Computed values

Calculations on C20H26CoF8N4O10 (space group P-1) with r²SCAN+rVV10 shifted to the HSE06 gap yield a refractive index at 589 nm for light polarized at 23° to b of 1.47, a n at 589 nm along the indicatrix axis 33° from the crystallographic c axis of 1.52 and a refractive index for 589 nm light polarised at an angle of 46° to the a-axis of 1.57. With r²SCAN+rVV10 shifted to the HSE06 gap, we obtain for TlTmS2 (space group R-3m) an index of refraction at 589 nm for light polarized perpendicular to the c-axis of 2.73 and a RI at 589 nm (along c) of 2.86. Calculations on Ag2CuBr2Cl (space group Cmc21) with r²SCAN+rVV10 shifted to the HSE06 gap yield a RI at 589 nm (along a) of 2.50, a b-axis refractive index at 589 nm of 2.39 and a RI at 589 nm (along c) of 2.21. Calculations on CrF5 (space group P21) with r²SCAN+U+rVV10 shifted to the HSE06 gap yield a refractive index n at 589 nm for polarisation normal to (100) of 1.76, a RI at 589 nm (along c) of 1.82 and a b-axis refractive index at 589 nm of 1.92.